DFT results

| Crystal | Symmetry | Case | experiment | Method | Remark | Result |
|---|---|---|---|---|---|---|
| CuPt-ordered In₀.₅Ga₀.₅P | - | - | - | DFT-PBE | - | volume per atom 24 Å3/atom |
| Cd2PI | R3m | (11-20) surface, 4.3 Å film | - | DFT-PBEsol | - | surface energy per unit area 0.2 J m-2 |
| rock-salt KBr | Fm-3m | - | static permittivity 5 (NaCl structure, 350 K) | DFT-PBEsol | - | static relative permittivity 5 |
| chalcopyrite CdGeP₂ | I4̄2d, tetragonal | (110) facet, film thickness 8.1 Å | - | DFT-PBEsol | - | surface energy per unit area 0.7 J m-2 |
| FeSi | P63/mmc | (10-10) surface, 4.8 Å film | - | DFT-PBE | doubtful | D(E) averaged from about 0.2 eV below to about 0.2 eV above E_F 0.999 states/eV per atom; spin polarization around the Fermi energy -23.72 %; largest atomic spin magnetic moment 0.764 μ_B |
| ordered In₀.₅Ga₀.₅As₀.₃₇₅P₀.₆₂₅ | Amm2, orthorhombic | - | - | revTPSS | - | electron effective mass 0.05 mₑ |
| CaPbB₄C₄ | I422, tetragonal | neutral antisite calcium on the lead sublattice (Ca_Pb), 40-atom host supercell, chemical potentials taken from the elemental phases | - | PET-MAD-S 1.6 (machine-learned potential) | - | formation energy E_f -4.0 eV |
| orthorhombic OsB2 | Pmmn | (100) surface, 4.3 Å film | - | DFT-PBEsol | - | average nearest-neighbor distance 1.878 Å; z_max − z_min of the slab's atomic positions 2.765 Å; minimum interatomic distance 1.722 Å |
| beta-Si₃N₄ | - | substitutional carbon on the nitrogen site (C_N) (site 2 of 2), 12.5% C doping | - | DFT-r2SCAN | - | cell spin magnetic moment 1 μ_B; largest atomic spin magnetic moment 0.400 μ_B |
| ordered Hg₀.₅Cd₀.₅Se₀.₅Te₀.₅ | R3m, rhombohedral | (112̄0) facet, film thickness 9.1 Å | - | DFT-HSE06 | - | conduction band minimum below the vacuum level 4.2 eV |
| VNi₂ | - | (001)-cut slab, approx. thickness 8 Å, Ag instead of the outermost Ni | - | DFT-PBEsol | - | electron work function 4.5 eV |
| hexagonal GdH₃O₃ | - | neutral oxygen vacancy (V_O), 28-atom supercell | - | DFT-PBE | - | cell spin magnetic moment 28 μ_B; largest atomic spin magnetic moment 6.793 μ_B |